amorphous In2O3, In atom (neighbours O at 2.12, 2.15, 2.30, 2.31, 2.39 and 2.58 Å; H at 1.84 Å; nearest metal In at 3.14 Å; 1.84 Å from the defect) at interstitial H (charge -1; as H on metal; nearest metals In at 1.8 Å, In at 2.0 Å, In at 2.2 Å, In at 3.0 Å and In at 3.4 Å) | LAK ΔSCF on r2SCAN geometries (remark: not checked against measurements; a learned potential made the glass; usually not the lowest form at this charge; includes a lasting rearrangement of the glass; without the cell's charged background, about 0.2 eV higher per unit of positive charge) | E$_{B}$(In 3d) − ⟨E$_{B}$(In 3d, defect-free film)⟩ 0.10 eV
amorphous InGaZnO4 (cooled at 3 K/ps), In atom (neighbours O at 2.06, 2.07, 2.09, 2.19 and 2.23 Å; nearest metal Zn at 3.00 Å), defect-free, quenched sample 2 | HSE06 ΔSCF on r2SCAN geometries (remark: not checked against measurements; a learned potential made the glass) | E$_{B}$(In 3d) − ⟨E$_{B}$(In 3d, defect-free film)⟩ -0.08 eV
amorphous 2:2:1 indium-gallium-zinc oxide, In atom (neighbours O at 2.11, 2.11, 2.13, 2.14, 2.33 and 2.45 Å; nearest metal Ga at 3.01 Å), defect-free quenched configuration #4 | HSE06 ΔSCF on r2SCAN geometries (remark: not checked against measurements; a learned potential made the glass) | E$_{B}$(In 3d) − ⟨E$_{B}$(In 3d, defect-free film)⟩ 0.00 eV
amorphous 2:1:1 indium-gallium-zinc oxide, In atom (neighbours O at 2.08, 2.15, 2.21, 2.21, 2.23 and 2.37 Å; nearest metal In at 3.04 Å; 2.6 Å from the defect) at interstitial H (charge +1; as a hydroxyl; nearest metals Ga at 2.5 Å, In at 2.6 Å, In at 2.6 Å, Zn at 2.8 Å and In at 2.9 Å) | HSE06 ΔSCF on r2SCAN geometries (remark: not checked against measurements; a learned potential made the glass; without the cell's charged background, about 0.2 eV higher per unit of positive charge) | E$_{B}$(In 3d) − ⟨E$_{B}$(In 3d, defect-free film)⟩ -0.20 eV
amorphous In-Ga-Zn oxide (In:Ga:Zn = 3:1:2), In atom (neighbours O at 2.07, 2.11, 2.11 and 2.16 Å; nearest metal Zn at 3.16 Å; 2.31 Å from the defect) at an O vacancy (charge +2; the missing O was bonded to 3 In and 1 Ga; nearest metals Ga at 2.2 Å, In at 2.3 Å, In at 2.4 Å, In at 2.5 Å and Zn at 3.2 Å) | r2SCAN ΔSCF (remark: not checked against measurements; a learned potential made the glass; without the cell's charged background, about 0.2 eV higher per unit of positive charge) | E$_{B}$(In 3d) − ⟨E$_{B}$(In 3d, defect-free film)⟩ 0.68 eV